Simulation summary

We ran PBEsol on r²SCAN geometries on a primary knock-on tellurium atom in Sb2Te3 (diantimony tritelluride) (tetradymite structure, PKA bonded to 3 Sb, 140-atom supercell at 0 K, r2SCAN+rVV10 lattice constants, recoil direction [-1 0.34 0.66 -0.45], 100° off the nearest bond direction, impact parameter 1.7 Å to the Te atom 3.5 Å ahead, single trajectory at a PKA energy of 17.2 eV) (remark: not checked against measurements) and found that its maximum potential energy along the trajectory relative to the perfect crystal is 11.08 eV.